Crystal & Symmetry & System & Theory & Remark & Formation energy for E$_F$ in the middle of the band gap [eV] \\
\hline
Zr5Ti7O24 & Pc & Ti on Zr's site, site 2a at 0 0.08 0, in the growth that favours it most & r²SCAN with HSE06 band edges & Its formation energy is below zero at every Fermi level, so either the crystal takes up this defect in bulk, or a competing phase that would limit it isn't listed & -0.42 \\